DFT results

According to r2SCAN, a neutral Al-on-Mo antisite defect (site 3 of 3) in trigonal NbMo3Al2C2 (space group P3m1) (32-atom supercell) has a mean radial displacement of the defect's first coordination shell (positive outward) of -0.036 Å and a maximum host-atom displacement of 0.078 Å. At the r2SCAN+D3(BJ) level, a neutral S vacancy defect (site 3 of 4) in trigonal ZrSn4S4Se6 (space group P3m1) (45-atom supercell) shows a mean radial displacement of the defect's first coordination shell (positive outward) of 0.104 Å and a maximum host-atom displacement of 0.613 Å.